First-principles data

| Formula | Space group | Case | Functional | Remark | Result |
|---|---|---|---|---|---|
| ordered PtSi0.25Ge0.75 | Pm, No. 6 | (100) in-plane biaxial strain of +1%, no out-of-plane cell relaxation | PBEsol | - | DOS within ~0.2 eV of EF 0.255 states/eV per atom; E_strained − E_unstrained 3.412 meV/atom; avg. in-plane stress (+ = tension) 3.531 GPa |
| TaS2 | - | sheet | LDA | - | DOS within ~0.2 eV of EF 0.489 states/eV per atom |
| NbWSe4 | Cmmm, No. 65 | - | PBEsol | - | DOS within ~0.2 eV of EF 0.689 states/eV per atom |
| ordered Si2.5Ge0.5C2 | Imm2, No. 44 | - | LDA | - | DOS within ~0.2 eV of EF 0.078 states/eV per atom |
| SnWSe4 | P2/m, No. 10 | - | PBE | - | DOS within ~0.2 eV of EF 0.384 states/eV per atom |
| CuSnF6 | R-3, No. 148 | -1% axial strain in the [0001] direction | PBE | - | DOS within ~0.2 eV of EF 0.508 states/eV per atom; degree of spin polarisation around EF -100 %; largest atomic spin magnetic moment 0.757 Bohr magnetons |
| ordered Ge0.5Sn0.25Si0.25N | I-4, No. 82 | - | PBEsol | doubtful | DOS within ~0.2 eV of EF 0.177 states/eV per atom |
| TaWS4 | P-6m2, No. 187 | - | LDA+SOC | - | DOS within ~0.2 eV of EF 0.373 states/eV per atom |
| Re3S4Se2 | - | sheet | r²SCAN | - | DOS within ~0.2 eV of EF 0.318 states/eV per atom |
| ZrTa2 | Fd-3m | - | vdW-DF-cx | - | DOS within ~0.2 eV of EF 1.915 states/eV per atom |
| Sn2PbSi5 | Cmm2, No. 35 | - | LDA | - | DOS within ~0.2 eV of EF 0.081 states/eV per atom |
| MoAl | Cmmm, No. 65 | - | LDA | - | DOS within ~0.2 eV of EF 0.575 states/eV per atom; mean magnitude of the group velocity on the Fermi surface 6.064 10⁵ m/s |